NaRuO$_{3}$ (C2/m) was studied in PBEsol, where its electronic density of states near the Fermi level (within about 0.4 eV) equals 0.489 states/eV per atom.